First-principles data

r2SCAN run on Ir5In3 [No. 65], neutral vacancy on the In sublattice (V_In) (next to 4 In and 8 Ir), 32-atom cell finished: average outward displacement of the defect's nearest neighbors = -0.083 Å, maximum atomic displacement in the host lattice = 0.209 Å
PBEsol run on Y6GaTe5 [C2/m], La substituting for Y (site 1 of 2), 1 in 18 finished: substitution energy E_sub = -0.23 eV
HSE06 run on Fe5Ag3PtNi [Pmm2] (remark: doubtful: it includes the strain energy of another functional's geometry) finished: ΔH_mix relative to Fe5Pt4Ni (Pmmm) and Fe5Ag4Ni (Pmmm) = -8.497 meV per atom
BLYP run on Ti4SbN2S [No. 187], (11-20) facet, 4.8 Å film finished: electronic density of states near the Fermi level (within about 0.2 eV) = 0.658 states/eV per atom
HSE06 run on ScCoNiGa [F-43m], neutral Co-on-Sc antisite, 32-atom cell finished: electronic density of states near the Fermi level (within about 0.4 eV) = 0.235 states/eV per atom, spin polarisation of the electronic states near the Fermi level = 54.99 %, net μ_spin per cell = 14 μB, largest local spin magnetic moment μ_spin = 2.322 μB
PBEsol+DMFT run on Ir4Pt4CuNi5 [No. 2] finished: largest local d moment surviving at long times in the paramagnet = 0.338 μB, largest instantaneous d-shell magnetic moment = 1.063 μB, m*/m_band = 1.383
HSE06 run on SrPb2O2Cl2 [No. 12], atomically thin sheet, 2 layers finished: electron effective mass = 0.53 m_0
PBEsol run on WCo5Al4 [No. 123], (101) facet, 10.9 Å film finished: γ_surf = 3.16 J m-2
HSE06 run on YPd7 [Fm-3m], neutral H interstitial, 32-atom cell, Pd-rich (remark: doubtful: it includes the strain energy of another functional's geometry) finished: E_form = -0.51 eV
PBEsol run on full-Heusler TiCo2Ge, (110) facet, 6.1 Å film finished: average nearest-neighbour interatomic distance = 2.407 Å, height difference between the highest and lowest nuclei in the film = 4.216 Å, shortest interatomic distance d_min = 2.335 Å
PBEsol run on Sc6PtSe5 [No. 12] (remark: without LO-TO splitting) finished: highest phonon wavenumber at q = 0 (without LO–TO splitting) = 242 1/cm
r2SCAN run on BeZn2Te3 [Imm2], (100) surface, 8.4 Å film finished: γ_surf = 0.33 J m-2
AM05 run on CaMg5Ga2 [No. 71] finished: electronic density of states near the Fermi level (within about 0.4 eV) = 0.389 states/eV per atom
r2SCAN run on TiCr2 [No. 227], Na at the Ti position (Na_Ti), 1 in 8 finished: unit-cell parameter a = 6.849 Å, average bond length at the dopant site (16 nearest neighbors) = 2.900 Å, atomic volume change ΔΩ/Ω0 = 1.129 %
HSEsol run on TaSn2S3Se3 [P3m1], Te substituting for Se (site 1 of 3), 1 in 12 finished: electronic density of states near the Fermi level (within about 0.4 eV) = 0.205 states/eV per atom
r2SCAN run on double perovskite La2ZnIrO6, (010) facet, 8.6 Å film finished: IP = 4.66 eV
HISS run on MgIr2Sn2 [No. 59] finished: electronic density of states near the Fermi level (within about 0.4 eV) = 0.304 states/eV per atom
SG4 run on CoPS (cobalt phosphosulfide) [No. 14], (010) facet, 10.7 Å film (remark: doubtful: the gap is so narrow that the bands may be crossed or inverted) finished: calculated minimum vertical band gap = 0.212 eV
HSE06 run on CaV2O5 [No. 59], Nb at the vanadium position (Nb_V), 25% Nb (remark: not the ground state; doubtful: the moment doesn't fit the electron count, so bands are partly filled on this k-mesh) finished: calculated largest Eg near the Fermi energy = 1.828 eV, calculated electronic gap between occupied and empty levels = 0.000 eV, net μ_spin per cell = 2.502 μB, largest local spin magnetic moment μ_spin = 1.227 μB
PET-OMat-S (machine-learned potential) run on Cd3S2Te [No. 156], (11-20) facet, 8.5 Å film finished: γ_surf = 0.21 J m-2
HSE06+D3(BJ) run on S (sulfur) [No. 145], substitutional Li dopant (Li_S) (site 2 of 2), 1 in 27 finished: calculated largest Eg near the Fermi energy = 1.274 eV, calculated electronic gap between occupied and empty levels = 0.946 eV, net μ_spin per cell = 1 μB, largest local spin magnetic moment μ_spin = 0.239 μB [lab value: undoped S (Fddd): band gap = 2.6 eV (300 K)]
r2SCAN run on Rb4Li4SeSTe2 [No. 107] (remark: doubtful) finished: hole eff. mass (directional harmonic avg.) = 0.931 m_0
LAK run on Hf2Pt2InSb [No. 122] (remark: doubtful: it includes the strain energy of another functional's geometry) finished: formation energy = -1.01 eV atom⁻¹
SCAN+rVV10 run on SrSnF6 [No. 225], (001) facet, 13.1 Å film finished: E_vac − E_CBM = 3.44 eV
WC run on SrPbTa2O7 [No. 5] (remark: doubtful: it includes the strain energy of another functional's geometry) finished: ΔH_mix relative to Sr2Ta2O7 (C2/m) and Pb2Ta2O7 (C2/m) = -1.921 meV per atom
HSE06 run on NbAu4Ag [P4/mmm], (110) surface, 8.1 Å film finished: electronic density of states near the Fermi level (within about 0.2 eV) = 0.446 states/eV per atom
PBEsol run on Ba2Tb2Co4O11 [No. 47], neutral vacancy on the Co sublattice (V_Co) (6-fold site), 38-atom cell finished: average outward displacement of the defect's nearest neighbors = 0.103 Å, maximum atomic displacement in the host lattice = 0.188 Å
LDA run on HfZrVS6 [No. 149], atomically thin sheet, 1 layer finished: vacuum work function = 6.16 eV
MS-PBEl run on TaPd [No. 129], Cd at the Ta position (Cd_Ta), 1 in 16 (remark: doubtful: it includes the strain energy of another functional's geometry) finished: substitution energy E_sub = 1.01 eV
GW (G0W0 from r²SCAN) run on Al4NP2As [Pmm2], neutral P vacancy (site 2 of 2), 32-atom cell finished: calculated largest Eg near the Fermi energy = 0.581 eV, calculated electronic gap between occupied and empty levels = 0.581 eV
SOGGA run on Ni7Cu2 [No. 189], neutral vacancy on the Ni sublattice (V_Ni) (12-fold site), 27-atom cell, Cu-rich (remark: doubtful: it includes the strain energy of another functional's geometry) finished: E_form = 1.64 eV
r2SCAN run on MgCr5Se8 [No. 119], S at the Se position (S_Se) (next to 4 Cr), 1 in 16 finished: electronic density of states near the Fermi level (within about 0.4 eV) = 0.197 states/eV per atom, spin polarisation of the electronic states near the Fermi level = 99.92 %, net μ_spin per cell = 32 μB, largest local spin magnetic moment μ_spin = 3.733 μB